Simulation summary

[RPBE//r2SCAN+rVV10] Ge(111), with one H on each top Ge atom, after replacing 2.4 H per nm² by Br, removal of one surface atom as GeBr2(g), 1.25 nm² cell (remark: not checked against measurements; an upper bound): removal energy (at the easiest site found, with any ligands taken from the surface) = 2.87 eV
[HSE06 on r2SCAN geometries] amorphous indium zinc oxide with an atomic In:Zn ratio of 1:5, In atom (bonded to 5 O; 3.37 Å from the defect) at an O vacancy holding two H (charge +2; as one H on metal and a hydroxyl; the missing O was bonded to 4 Zn; nearest metals Zn at 1.9 Å, Zn at 2.0 Å, Zn at 2.2 Å, Zn at 2.4 Å and Zn at 2.7 Å) (remark: such values missed their lab check, which had only other elements; a learned potential made the glass): quadrupole coupling C_Q of ¹¹⁵In = -172 MHz
[r2SCAN molecular dynamics] monoclinic HfO2(-111) with a hydroxylated surface of 2.3 μ1-OH and 2.3 bridging OH per nm², onto which 0.8 HCl per nm² were added, recoil ejection of HfCl from the surface, outward normal recoil of the entire HfCl group, E = 14.87 eV (6 Hf-O bonds to the substrate, Hf depth 2.41 Å from the topmost atom), 1.31 nm² lateral cell, 0 K, 1 trajectory, ejected fragment = kicked atoms + ligands carried along − any that split off (remark: may be off, as the trajectory didn't conserve energy well): kinetic energy of the departing fragment along the normal (at 14.8 fs) = 13.15 eV, kinetic energy of the departing fragment along the normal (at 29.8 fs) = 10.35 eV, kinetic energy of the departing fragment along the normal (at 47.8 fs) = 7.50 eV, kinetic energy of the departing fragment along the normal (at 68.8 fs) = 5.04 eV, kinetic energy of the departing fragment along the normal (at 94.3 fs) = 2.93 eV, kinetic energy of the departing fragment along the normal (at 130.3 fs) = 1.71 eV
[binary-encounter-Bethe (BEB) theory on G0W0 levels//ωB97X-D3(BJ)] gaseous MoCp2Me2, name: bis(cyclopentadienyl)dimethylmolybdenum (remark: not checked against measurements): total electron-impact ionization cross section at 8 eV = 0.670 Å², total electron-impact ionization cross section at 10 eV = 2.21 Å², total electron-impact ionization cross section at 12 eV = 4.64 Å², total electron-impact ionization cross section at 15 eV = 9.48 Å², total electron-impact ionization cross section at 20 eV = 17.8 Å², total electron-impact ionization cross section at 30 eV = 29.4 Å²
[rev-vdW-DF2] CHCCCHCCHO on Ir(100): shortest bond from adsorbate C to surface Ir = 2.04 Å, shortest bond from adsorbate O to surface Ir = 2.16 Å, longest C-C bond length within the adsorbate = 1.44 Å, C-O bond length within the adsorbate = 1.35 Å
[r2SCAN+rVV10] initially bare W(110), after adsorbing 4.7 Br per nm², 0.85 nm² cell: mean Bader charge before the modification (surface W bonded to 1 Br of the added atoms) = -0.07 e, mean Bader charge after the modification (surface W bonded to 1 Br of the added atoms) = 0.12 e, mean length of the intact back bonds to W before the modification (surface W bonded to 1 Br of the added atoms) = 2.717 Å, mean length of the intact back bonds to W after the modification (surface W bonded to 1 Br of the added atoms) = 2.722 Å
[r2SCAN+rVV10] Ru(0001) (clean), band of the bend of CH bonded to two C and Ru (the 6th highest in wavenumber of 6 such; 2 modes per cell) at the reacting site before the step C5H5* + H* → CpH (earlier: CpH dissociates at a bond to H), cell area 1.0 nm² (remark: such values missed their lab check in r2SCAN+rVV10): harmonic wavenumber of the band's lowest mode = 730 cm-1, harmonic wavenumber of the band's highest mode = 738 cm-1
[DD-r2SCAN] beta-Ga2O3 (C2/m, #12), P dopant on an O site (PO), O site type: 3 × Ga at mean 1.91 Å, spin polarization 0 μB at q = +1 and 1 μB at q = 0, metastable minimum used for q = +1 (remark: a lower electronic state was found; one charge is never the lowest (negative U); other motions may carry the capture; one vibration describes it poorly; the host also self-traps holes; from an extrapolated curve; such barriers missed their lab check, and real ones can be far lower): Marcus capture barrier (hole capture at charge 0) = 0.13 eV
[HSE06 ΔSCF on r2SCAN geometries] wurtzite GaN (P63mc, #186), Ti interstitial (Ti_i), charge +4, atom: Ga with 4 N at 1.83 to 2.25 Å, 1 Ti at 2.58 Å and 1 Ga at 2.64 Å, 2.6 Å from the defect (remark: such values missed their lab check, which had only other elements): core-level Ga 2p binding-energy shift (relative to the perfect crystal) = 2.42 eV
[DFT-HSE06] zinc-blende GaAs (F-43m), O on As's site next to interstitial H, charge +1, spin 1/2, about Cs symmetry, nucleus: Ga with 1 H at 2.26 Å and 3 As at 2.43 to 2.45 Å, with the most spin (remark: this charge is never the stable one): net spin on the atom (in its Voronoi cell) = 0.304 electrons, net s spin on the atom (in its PAW sphere) = 0.063 electrons, net p spin on the atom (in its PAW sphere) = 0.235 electrons, net d spin on the atom (in its PAW sphere) = 0.005 electrons
[RPBE//r2SCAN+rVV10] MnCl2(10-14), reaction Mn* + Cl* + Hacnac(g) → Mn(acnac)* + HCl(g) (acnac = 4-iminopent-2-en-2-olate) at a top Mn atom (originally bonded to 5 Cl), 1.58 nm² cell (remark: not checked against measurements): reaction energy of the ligand's uptake = 0.84 eV
[rev-vdW-DF2] H2* on Si-terminated C54-TiSi2(111) precovered by H* at 17.6 nm⁻², surface cell area 1.36 nm² (remark: this method missed its lab check on clean surfaces; the surface itself rearranges; the layer has a lower arrangement that the search missed; the search may have missed a lower arrangement of the layer; may include a further rebuilding of the surface): adsorption energy (negative if bound) = -0.05 eV, change in adsorption energy from the clean surface (positive if weaker) = 0.00 eV